DFT-r2SCAN gives Mn2Ni4GaSn [P4/mmm] an enthalpy of formation of -0.31 eV per atom.
r2SCAN+rVV10 gives Sr7Zn5Si5 [P-6m2] a weighted surface energy of the Wulff shape of 0.79 J/m2, a percentage of total facet area from the dominant form in the equilibrium morphology of 45 %, an equilibrium morphology flatness of 1.71, an elongation of the Wulff shape of 1, an equilibrium crystal shape (ECS) sphericity Ψ of 0.88 and a ΔEf (5 nm particle) of -0.275 eV per atom.
DFT-r2SCAN gives the (012) facet of SrNdAlGeO6 [P2_1/m] a surface energy γ of 1.41 J/m2.
DFT-r2SCAN gives interstitial He in Hf9C2N8 [P-1] an E_bind (single He interstitial) of -0.77 eV and a ΔV on adding one He atom of 1.6 Å³.